Formula & Symmetry & Functional & Reflectance (450 nm) [%] & Reflectance (550 nm) [%] & Reflectance (633 nm) [%] & Reflectance (650 nm) [%] \\
\hline
SrAu4Zn2 & I4/mmm & r2SCAN meta-GGA & 68 & 69 & 69 & 67 \\
tetragonal PtCo4Fe3 & No. 123 & r2SCAN meta-GGA & 54 & 57 & 60 & 61 \\